Calculated properties

We ran r²SCAN on La4Ir11 (P-3m1) and found that its E_f is -0.5 eV/atom.

When CaHgO2 (R-3m) is calculated with r²SCAN, the mass per unit volume is 6.57 g/cc, the energy relative to competing phases is -111 meV/atom and the crystal binding energy relative to isolated atoms is 3.97 eV/atom.

When the (01-18) surface plane of CuAu4 (R-3m) is calculated with r²SCAN, the specific surface energy is 1.0 J/m^2. Experimentally, Cu0.2Au0.8 (alloy) has a mean surface energy of 1.14 J/m² (1123 K).

When Hf3N (R-3m) is calculated with r²SCAN, the bulk modulus B0 is 157 GPa.

When Sr8Ca7CuO16 (Fmmm) is calculated with r2SCAN0, the volume per atom is 15 Å³ per atom.

We ran r2SCAN+rVV10 on Cd30SnSe24S8 (P-43m) and found that its mass per unit volume is 5.36 g/cc, its energy relative to competing phases is 39 meV/atom and its crystal binding energy relative to isolated atoms is 2.80 eV/atom.

When BaCa2H6 (P-62m) is calculated with HSE, the computed direct band gap is 4.11 eV and the computed electronic band gap Eg with SOC included is 3.88 eV.

When the (100) surface plane of HfSnO4 (P2/m) is calculated with r²SCAN, the specific surface energy is 1.4 J/m^2.

We ran HSE06+D3 on AgRe8Te8Se8Cl31 (P1) and found that its computed electronic band gap Eg with SOC included is 2.44 eV, its mass per unit volume is 4.93 g/cc and its energy relative to competing phases is 17 meV/atom.

When Co2FeSi (F-43m) is calculated with r²SCAN, the mass per unit volume is 7.71 g/cc, the energy relative to competing phases is 226 meV/atom, the crystal binding energy relative to isolated atoms is 4.89 eV/atom and the N(EF) is 0.61 per eV per atom.

We ran r²SCAN on Hf7Ge15O40(BO4)(AsO4) (P1) (NSP calculation) and found that its computed E_gap is 4.2 eV.

When Mg8Ni15PdO24 (Cmm2) is calculated with r2SCAN+U, the bulk modulus B0 is 195 GPa.

We ran r²SCAN on Zr2GaSi3 (Pmma) and found that its volume per atom is 17 Å³ per atom.

We ran r2SCAN+rVV10 on Sn3Te4 (R-3m) and found that its bulk modulus B0 is 32 GPa.

When Cs3Sc8Zr4O8N8 (R-3m) is calculated with r2SCAN+rVV10, the bulk modulus B0 is 132 GPa.

We ran r²SCAN on the (21-31) surface plane of Fe4Co3Si (R-3m) and found that its specific surface energy is 2.7 J/m^2.

When the (021) surface of Mg3N6Te2 (C2/m) is calculated with r2SCAN+rVV10, the specific surface energy is 1.5 J/m^2.

We ran r²SCAN on the (001) surface plane of KNaGe2O5 (P21/c) and found that its VBM depth below vacuum is 4.8 eV.

We ran r2SCAN+rVV10 on Co3IrGe3Sb6Se3 (R-3) and found that its mass per unit volume is 7.66 g/cc, its energy relative to competing phases is 69 meV/atom and its crystal binding energy relative to isolated atoms is 3.96 eV/atom.

We ran r²SCAN on Zr9Be8PbSi8Bi (P-3m1) and found that its E_f is -0.7 eV/atom.

When Mg2Ti2Ru (I4/mmm) is calculated with SCAN, the E_f is -0.3 eV/atom.

When Al7Sb2Te8 (C2) is calculated with the study of doping limits (r2SCAN+rVV10, against HSE06's band edges), the p-type doping limit above the VBM is 1.02 eV, the n-type Fermi-level pinning position below the conduction band edge is 0.74 eV and the min(n-type doping limit below CBM, p-type doping limit above VBM) is 0.74 eV.

When Sr5V3O13 (P-6) (NSP calculation) is calculated with r2SCAN+U, the volume per atom is 16 Å³ per atom.

We ran r2SCAN+U on Ca4VO5 (I4/m) and found that its highest magnetic moment on any atom is 2.29 Bohr magnetons, its volume magnetization μ0M is 0.00 T and its energy change from FM to the most stable non-FM ordering is -25.7 meV per magnetic atom.